{"compound": "PtNi2CuAl4(110) surface", "space_group": "P4mm, tetragonal", "system": "10.3 Å thick layer", "method": "vdW-DF", "vacuum work function [eV]": 4.54}
{"compound": "AgCuSnTe3", "space_group": "P2_1/m, monoclinic", "method": "HISS", "computed bandgap energy [eV]": 0.00}
{"compound": "ScRhCoIn", "space_group": "F-43m, cubic", "method": "MS-PBEl", "density of electronic states g(E) within roughly 0.4 eV on either side of the Fermi level [states/eV per atom]": 0.392}
{"compound": "Sn2MnTe4", "space_group": "C2/m", "method": "HSE06", "remark": "doubtful: it includes the strain energy of another functional's geometry", "E_form [eV atom⁻¹]": -0.25}
{"compound": "Zn8N4H3F", "space_group": "C222, orthorhombic", "method": "MS1", "computed bandgap energy [eV]": 1.21}
{"compound": "TaMoS2Se2", "system": "I substituting for S (next to 2 Mo and 1 Ta) in a sheet, 1 in 12", "method": "r2SCAN", "length of lattice vector a [Å]": 3.356, "cell length b [Å]": 5.811, "thickness t measured between outermost atomic centres [Å]": 3.723, "average of the 3 shortest interatomic distances from the doping site [Å]": 2.827, "change in the in-plane area per atom [%]": 0.684}
{"compound": "Rb2NbCl6", "space_group": "Fm-3m, cubic", "system": "neutral helium interstitial defect, 36-site supercell, all Δμ = 0 relative to the elemental phases", "method": "PET-MAD-S 1.6 (machine-learned potential)", "defect formation energy [eV]": 0.48}
{"compound": "Ru2CuAl3(110) surface", "space_group": "P4/mmm, tetragonal", "system": "8.6 Å thick layer", "method": "HSE06", "computed bandgap energy [eV]": 0.00}
{"compound": "Rb2PdSSe", "space_group": "Imm2", "system": "neutral Pd vacancy, 35-atom cell", "method": "r2SCAN", "mean outward NN displacement Δr around the defect [Å]": 0.020, "displacement d_max of the most displaced host atom [Å]": 0.232}
{"compound": "RuI3", "space_group": "R-3, rhombohedral", "system": "nanosheet, 1 monolayer", "method": "rVV10", "vacuum work function [eV]": 5.38}
{"compound": "Mo5S7SeTe2", "space_group": "Cm", "method": "rVV10", "average electron effective mass [m_e]": 0.72}
{"compound": "SnPtGe", "space_group": "F-43m, cubic", "method": "SCAN+rVV10", "density of electronic states g(E) within roughly 0.4 eV on either side of the Fermi level [states/eV per atom]": 0.385}
{"compound": "Fe5CoSi2", "space_group": "P-4m2, tetragonal", "system": "substitutional nickel on the cobalt site, sublattice concentration 1/4", "method": "r2SCAN", "density of electronic states g(E) within roughly 0.4 eV on either side of the Fermi level [states/eV per atom]": 0.565, "spin polarization P close to the Fermi level [%]": -27.08, "total spin moment m_s of the cell [μB]": 48.65, "largest local spin magnetic moment μ_spin [μB]": 2.754}
{"compound": "InAl3P4", "space_group": "Pc, monoclinic", "system": "neutral vacancy on the phosphorus sublattice (site 3 of 4), 32-atom supercell", "method": "AK13", "total spin moment m_s of the cell [μB]": 0.991, "largest local spin magnetic moment μ_spin [μB]": 0.117}
{"compound": "stannite Cu2ZnSnS4", "system": "substitutional bismuth on the copper site, sublattice concentration 1/10", "method": "PET-OMat-S+D3(BJ) (machine-learned potential)", "substitution energy E_sub [eV]": 2.29}
{"compound": "sodalite-type Ca4Al6O13", "method": "evGW0@r2SCAN", "computed widest band gap in the vicinity of the Fermi level [eV]": 6.689, "computed E_LUMO − E_HOMO [eV]": 6.689}